Computed values

DFT (r2SCAN) run on VCrCo6 in P-6m2 finished: calculated electronic band gap = 0.0 eV
hybrid DFT (HSE06) run on Bi2SnTe4 in R-3m finished: calculated electronic band gap = 0.8 eV
DD-RSH-CAM with spin-orbit coupling run on BiIn2GaS6 in P21/m finished: calculated electronic band gap = 2.6 eV
hybrid DFT (HSE06) run on Cs3Y3HgCd2Se9 in Cmcm finished: calculated electronic band gap = 2.8 eV
DFT (r2SCAN) run on Mg24NiB8N24 in P3m1, spin-unpolarized finished: calculated electronic band gap = 0.0 eV
r²SCANh run on LiTl7Ti8W8O40F8 in Cm finished: calculated electronic band gap = 4.2 eV
hybrid DFT (HSE06) run on KAgSe in P4/nmm finished: calculated electronic band gap = 1.4 eV
DFT (r2SCAN) run on BaSrRuO4 in I4mm finished: calculated electronic band gap = 0.0 eV
hybrid DFT (HSE06) run on BaCaTi2O6 in Fm-3m finished: calculated electronic band gap = 3.3 eV
r²SCANh run on Li2HgSiSe4 in I-42m finished: calculated electronic band gap = 2.2 eV
DD-r²SCANH with spin-orbit coupling run on Sc2MoO6 in P42/mnm finished: calculated electronic band gap = 3.5 eV
hybrid DFT (HSE06) run on Tl4SnI6 in P4/mnc finished: calculated electronic band gap = 1.9 eV
an optimally tuned hybrid with spin-orbit coupling run on Cu2InAlS4 in I-4 finished: calculated electronic band gap = 2.3 eV
evGW0 run on K2PtAs2Se6 in P-3 finished: calculated electronic band gap = 1.6 eV
hybrid DFT (HSE06) run on Sr2FeAlO6 in P4/mmm finished: calculated electronic band gap = 0.0 eV
r²SCANh run on Lu15AlO16Se8 in Cm finished: calculated electronic band gap = 2.8 eV
DD-RSH-CAM with spin-orbit coupling run on HfOS in P4/nmm finished: calculated electronic band gap = 1.9 eV
hybrid DFT (HSE06) run on K6PtSb2 in R-3m finished: calculated electronic band gap = 0.7 eV
hybrid DFT (HSE06) run on Mg16Nb31SbO96 in P1 finished: calculated electronic band gap = 4.7 eV
optB86b-vdW run on half-Heusler TiPtSn finished: calculated electronic band gap = 0.8 eV
r²SCAN0 run on Sr6HfO8 in Fm-3m finished: calculated electronic band gap = 6.2 eV
DFT (r2SCAN) run on CdZn2S3 in C2221 finished: calculated electronic band gap = 2.2 eV
r²SCAN+rVV10 run on CaSn3Te4 in R-3m finished: calculated electronic band gap = 0.5 eV
hybrid DFT (HSE06) run on GaSiO3 in I41/a finished: calculated electronic band gap = 4.4 eV